compound; symmetry; case; theory; average nearest-neighbor outward relaxation at the defect site [Å]; greatest distance moved by any host atom [Å]
HgCd7S7Se; R3m, no. 160; neutral Cd vacancy defect (Vac_Cd) (site 7 of 7), 48-atom cell; r²SCAN; -0.060; 0.134
Nb14RuPt intermetallic; Cmmm, no. 65; neutral Pt antisite on the Nb site (Pt_Nb) (site 2 of 6), 32-atom cell; r²SCAN; 0.003; 0.027
Zr3Ti2Pt3 intermetallic; P63/mcm, no. 193; neutral Ti vacancy defect (Vac_Ti), 32-atom cell; r²SCAN; -0.062; 0.341
PtNiCu6 intermetallic; C2/m, no. 12; neutral Pt antisite on the Cu site (Pt_Cu) (next to 8 Cu, 3 Ni and 1 Pt), 32-atom cell; r²SCAN; 0.041; 0.079
MnFePd2Ni4 intermetallic; Pmm2, no. 25; neutral Pd antisite on the Fe site (Pd_Fe), 32-atom cell; r²SCAN; 0.036; 0.057
TiHf2CN2; P-3m1, no. 164; neutral N antisite on the C site (N_C), 24-atom cell; r²SCAN; 0.014; 0.017
Mo2Al intermetallic; P-3m1, no. 164; neutral Al antisite on the Mo site (Al_Mo), 27-atom cell; r²SCAN; 0.015; 0.136
CaPtCuGa2 intermetallic; I-4m2, no. 119; neutral Cu vacancy defect (Vac_Cu), 25-atom cell; r²SCAN; -0.216; 0.364
MoN (molybdenum mononitride); P63/mmc, no. 194; neutral Mo vacancy defect (Vac_Mo) (site 2 of 2), 32-atom cell; r²SCAN; 0.005; 0.095
CsZn4As3; P4/mmm; neutral As vacancy (4-fold site), 32-atom cell; r²SCAN; -0.196; 0.200
BaPdGa intermetallic; P63/mmc, no. 194; neutral Ba vacancy defect (Vac_Ba), 24-atom cell; r²SCAN; 0.007; 0.108
barium aluminum germanide Ba7Al4Ge9; Fmm2, no. 42; neutral Ba vacancy defect (Vac_Ba) (13-fold site), 40-atom cell; r²SCAN; -0.011; 0.230
FeNi5 intermetallic; Amm2, no. 38; neutral Ni vacancy defect (Vac_Ni) (site 1 of 5), 36-atom cell; GGA-PBEsol; -0.028; 0.037
HfTa5W6 intermetallic; C2/m, no. 12; neutral Ta antisite on the W site (Ta_W) (14-fold site), 24-atom cell; r²SCAN; 0.008; 0.040
SnGe13; R3m; neutral Ge vacancy (site 12 of 13), 42-atom cell; r²SCAN; -0.311; 0.354
Al7PAs6; R3m, no. 160; neutral As vacancy defect (Vac_As) (site 4 of 6), 42-atom cell; r²SCAN; -0.244; 0.312
Rh2ZnIn2; P4/mbm; neutral In vacancy, 30-atom cell; r²SCAN; -0.022; 0.255
Hf2GeSb; P63/mmc, no. 194; neutral Sb antisite on the Ge site (Sb_Ge), 32-atom cell; r²SCAN; 0.129; 0.130
BaMgAuZn; R3m; neutral Mg vacancy, 32-atom cell; r²SCAN; -0.156; 0.325
titanium copper sulfide Ti3Cu3S8; R-3m, no. 166; neutral Ti antisite on the Cu site (Ti_Cu) (4-fold site), 28-atom cell; r²SCAN; 0.021; 0.224
Nb2PtS4Se2; C2/m, no. 12; neutral S vacancy defect (Vac_S) (next to 3 Nb), 27-atom cell; r²SCAN+rVV10; 0.076; 0.243
V7Ru; Im-3m; neutral Ru-on-V antisite (next to 8 V), 32-atom cell; r²SCAN; 0.001; 0.024
MgPt2Pd8 intermetallic; P-1, no. 2; neutral Pd vacancy defect (Vac_Pd) (site 4 of 4), 33-atom cell; r²SCAN; -0.042; 0.080
scandium germanide Sc3Ge4; Cmcm, no. 63; neutral Sc vacancy defect (Vac_Sc) (7-fold site), 42-atom cell; r²SCAN; -0.139; 0.406